DFT results

RbTlCl2F2 (Cmcm) by HSE06 → calculated bandgap 3.50 eV
AuAlS2 (#67) by HSE06 → calculated bandgap 3.06 eV
lead(II) titanate (PbTiO3) (#12) by HSE06 → calculated bandgap 3.52 eV
CuInTiTe3 (#11) by HSE06 → calculated bandgap 0.00 eV
Nb3SBr4Cl3 (#156) by HSE06 → calculated bandgap 1.71 eV
BaMgSbF7 (P21/c) by r2SCAN → calculated bandgap 5.25 eV
YCuSn (#186) by HSE06 → calculated bandgap 0.00 eV
BiMn4Se8 (#166) by HSE06 → calculated bandgap 0.00 eV